ZrI4 on Al-terminated ZrAl3(110) with the ZrAl₃-type (D0₂₃) structure by r2SCAN+rVV10//rev-vdW-DF2 (remark: the same calculation in rev-vdW-DF2 missed its lab check) → binding energy to the surface (negative if bound) -2.88 eV, formation energy relative to Zr(s), HI(g) and H2(g) -8.35 eV
O3/Rh(211) with 1.7 acac nm⁻² preadsorbed, 1.78 nm² cell, acac: acetylacetonate by RPBE//rev-vdW-DF2 (remark: the same calculation in rev-vdW-DF2 missed its lab check on clean surfaces; an adsorbed state may be short-lived; only a state on top of the layer, and a chemisorbed one may have been missed; it may split as it lands) → binding energy to the surface (negative if bound) -0.32 eV
N2H4 adsorbed on Ir(211) precovered with 1.8 CH2CHCH2 per nm², 1.09 nm² cell by r2SCAN+rVV10//rev-vdW-DF2 (remark: the same calculation in rev-vdW-DF2 missed its lab check on clean surfaces) → binding energy to the surface (negative if bound) -1.80 eV, change in adsorption energy relative to the clean surface (positive = weaker binding) 0.54 eV
SiHCl3 adsorbed on Ni/Si-terminated NiSi(111) precovered with 0.6 iPr-dad per nm², 1.54 nm² cell, iPr-dad: 1,4-diisopropyl-1,4-diazabutadiene by rev-vdW-DF2 (remark: this method missed its lab check on clean surfaces) → binding energy to the surface (negative if bound) -0.52 eV
Al(Me-amd)(C2H5)2 adsorbed on Al/Cu-terminated θ-CuAl2(101), Me-amd: N,N'-dimethylacetamidinate by RPBE//rev-vdW-DF2 (remark: the same calculation in rev-vdW-DF2 missed its lab check) → binding energy to the surface (negative if bound) 0.19 eV, ΔE_form (ref. Al(s), CH4(g), NH3(g), H2(g)) 7.75 eV
SiH4(ads) on Si-terminated t-MoSi2(112) (Cl precoverage = 8.1 nm⁻²), supercell area of 1.24 nm² by RPBE//rev-vdW-DF2 (remark: the same calculation in rev-vdW-DF2 missed its lab check on clean surfaces; the surface itself rearranges; the layer has a lower arrangement that the search missed; may include a further rebuilding of the surface) → binding energy to the surface (negative if bound) 0.28 eV, change in adsorption energy relative to the clean surface (positive = weaker binding) 0.17 eV
Si2H6 adsorbed on bare hexagonal La2O3(0001), coverage 0.83 per nm², intact by r2SCAN+rVV10 (remark: not checked against measurements; at best metastable, as a reacted form is lower in r2SCAN+rVV10) → ΔE_ads (negative means binding) -0.72 eV
Al(CH3)2F on Pt(111) by rev-vdW-DF2 (remark: this method missed its lab check; a bond is so stretched that an adsorbate may be little more than its pieces) → binding energy to the surface (negative if bound) -2.37 eV, ΔE_form (ref. Al(s), CH4(g), HF(g), H2(g)) -2.46 eV
C2H4 adsorbed on Si(111), with one Cl on each top Si atom, coverage 0.87 per nm², intact by HSE06-D3//r2SCAN+rVV10 (remark: not checked against measurements) → ΔE_ads (negative means binding) -0.18 eV
O3 adsorbed on hydroxylated α-Al2O3(0001), with 5.1 terminal OH and 5.1 bridging OH per nm², coverage 0.73 per nm², intact by r2SCAN+rVV10 (remark: not checked against measurements; a bond of the surface opens) → ΔE_ads (negative means binding) -0.49 eV
ZnEt2 adsorbed on fluorinated anatase TiO2(001), with 4.7 terminal F per nm², molecularly adsorbed at 0.78 per nm² by RPBE-D3//r2SCAN+rVV10 (remark: not checked against measurements; the real surface's reconstruction is left out) → ΔE_ads (negative means binding) -0.33 eV
HI adsorbed on Ru(0001) precovered with 1.3 dmbd per nm², 1.59 nm² cell, dmbd: 2,3-dimethylbutadiene by rev-vdW-DF2 (remark: this method missed its lab check on clean surfaces) → binding energy to the surface (negative if bound) -0.73 eV
Si-terminated HfSi(210) (lattice constants b < c < a) with adsorbed SiH4 by optB88-vdW//rev-vdW-DF2 (remark: the same calculation in rev-vdW-DF2 missed its lab check) → binding energy to the surface (negative if bound) -1.14 eV
Al(CH3)2Cl on CH3CH(CH3)O-covered, Al-terminated Al3Ti(110) (CH3CH(CH3)O coverage 3.6 nm⁻²), supercell area of 1.4 nm² by RPBE//rev-vdW-DF2 (remark: the same calculation in rev-vdW-DF2 missed its lab check on clean surfaces; the layer rearranges into a higher form than its reference, and a lower one may exist; an adsorbed state may be short-lived) → binding energy to the surface (negative if bound) 0.75 eV
Ni(PF3)4 adsorbed on Al-terminated Ni2Al3(10-11) by RPBE//rev-vdW-DF2 (remark: the same calculation in rev-vdW-DF2 missed its lab check) → binding energy to the surface (negative if bound) 0.20 eV, ΔE_form (ref. Ni(s), HF(g), PH3(g), H2(g)) -5.31 eV
TaF4 adsorbate on Al-terminated Al3Ta(110) bearing 2.9 I atoms nm⁻², supercell area of 1.4 nm² by rev-vdW-DF2 (remark: this method missed its lab check on clean surfaces) → binding energy to the surface (negative if bound) -3.13 eV, change in adsorption energy relative to the clean surface (positive = weaker binding) -0.04 eV